DFT results

Y4Zn3Sn in R-3m; DFT-r2SCAN; density of states within about 0.4 eV of the Fermi energy 0.596 states/eV per atom
Ti2ZnN in P63/mmc, hexagonal, substitutional Cr impurity at the Zn site (CrZn), 1 out of 8; EV93; density of states within about 0.4 eV of the Fermi energy 0.587 states/eV per atom; DOS spin polarization near EF 4.98 %; total magnetization of the cell 2.808 μB; largest atomic spin magnetic moment 2.982 μB